First-principles data

r2SCAN0 run on cubic AlFrO₂ in Fd3̄m, #227 finished: computed band gap = 7.06 eV
r2SCAN+D3(BJ) run on monoclinic Lu₂YF₃Br₆ in C2/m, #12 finished: lattice constant a = 5.857 Å, lattice constant b = 12.95 Å, lattice constant c = 9.101 Å, density = 4.869 g/cm³, mean distance to the nearest neighbour = 2.436 Å, β of the conventional cell = 105.5 °
PET-OMat-S+D3(BJ) (machine-learned potential) run on cubic AlRhTiMg in F4̄3m, #216 finished: shear modulus (Hill average) = 68.86 GPa, Young's modulus (Hill average) = 177.4 GPa, elastic constant C11 = 185.3 GPa, elastic constant C12 = 116.5 GPa, elastic constant C44 = 109.2 GPa, Poisson's ratio (Hill average) = 0.288
r2SCAN+rVV10 run on BaSrGe4P4 in P2/m (remark: doubtful: differences from other cells or methods may come from unequal k-meshes, smearings or other settings) finished: highest zone-centre vibration of the computed cell = 310.6 cm⁻¹
r2SCAN+D3(BJ)-ATM run on Zn2TeSe in P-4m2 finished: computed band gap = 1.51 eV; vs measured: ZnSe0.5Te0.5 (alloy, F-43m): band gap = 2.3 eV
HSE06 hybrid DFT run on orthorhombic PdBaAs₂ in Cmcm, #63, cell parameters taken from BaPdSb₂ finished: density of states within about 0.2 eV of the Fermi level = 0.387 states/eV per atom
DFT (PBEsol) run on orthorhombic AgSbS in Pmn2₁, #31 finished: bulk modulus = 66 GPa
DFT (PBEsol) run on cubic Ga₂RuLi in Fm3̄m, #225 finished: phonon-limited resistivity at 300 K = 18.7 μΩ cm
HSE06 hybrid DFT run on BaMgAlSn2 in I-4m2, +1.5% shear strain between [001] and [100] finished: density of states within about 0.2 eV of the Fermi level = 0.387 states/eV per atom, energy relative to the unstrained cell = 0.390 meV/atom, shear stress = 0.284 GPa
HSE06 hybrid DFT run on hexagonal NiBa in P6₃/mmc, #194 finished: density of states within about 0.2 eV of the Fermi level = 0.318 states/eV per atom, shear modulus (Hill average) = 13.05 GPa, Young's modulus (Hill average) = 34.75 GPa, elastic constant C11 = 49.11 GPa, elastic constant C12 = 29.10 GPa, elastic constant C13 = 21.12 GPa
MACE-MPA-0 (machine-learned potential) run on monoclinic Tl₃YAc₂Te₆ in C2/m, #12, under biaxial strain of +1% in the (010) plane finished: volume = 39.6 Å³/atom
MACE-MPA-0 (machine-learned potential) run on monoclinic Sn₃PdY₂ in Cm, #8 (remark: without LO-TO splitting) finished: highest zone-center phonon frequency = 194 cm-1